Ag₂NiRh [P4/mmm, No. 123]
functional: DFT-PBEsol
ΔH_f: 0.3 eV/atom

PtAg3 [Pmmm]
functional: DFT-PBEsol
density of states within about 0.2 eV of the Fermi energy: 0.346 states/eV per atom
average v_F: 7.780 10⁵ m/s
polycrystalline shear modulus in the Voigt-Reuss-Hill approximation: 44.47 GPa
E_VRH: 121.6 GPa
isotropically averaged Drude plasma energy: 6.435 eV
(ρλ)_avg over directions: 10.85 10⁻¹⁶ Ω m²